Computed values

Crystal & Functional & Remark & Result \\
\hline
SiCl$_3$N(CH$_3$)$_2$(a) → SiCl$_2$N(CH$_3$)$_2$(a) + Cl(a) on the Si-terminated (10$\bar{1}$2) face of NbSi$_2$ & harmonic transition-state theory on r2SCAN+rVV10//rev-vdW-DF2 & the same calculation in rev-vdW-DF2 missed its lab check on barriers & log10 k$_{fwd}$ (s⁻¹) at 200 °C 5.4; log10 k$_{fwd}$ (s⁻¹) at 300 °C 6.5; log10 k$_{fwd}$ (s⁻¹) at 400 °C 7.3; log10 of the reverse reaction rate per site in s⁻¹ at unit coverages and 300 °C -6.3; log10 of the reactive uptake coefficient per gas-surface collision at T = 300 °C -5.3 \\
dissociation of adsorbed Ta(CO)$_2$ into adsorbed Ta(CO) and CO on the Al-terminated Al$_3$Ta(110) surface & harmonic transition-state theory on optB88-vdW//rev-vdW-DF2 & the same calculation in rev-vdW-DF2 missed its lab check on barriers & log10 k$_{fwd}$ (s⁻¹) at 200 °C -2.4; log10 k$_{fwd}$ (s⁻¹) at 300 °C 0.2; log10 k$_{fwd}$ (s⁻¹) at 400 °C 2.1; log10 of the reverse reaction rate per site in s⁻¹ at unit coverages and 300 °C 10.3 \\